[HSE06] Al1 S1 Te1 (space group P21/c, No. 14), +4.5% shear deformation between [010] and [001]: calculated VBM–CBM gap = 0.00 eV
[PBEsol] ZrNi2Cd3 (space group P6/mmm): density of electronic states g(E) within roughly 0.2 eV on either side of the Fermi level = 0.806 states/eV per atom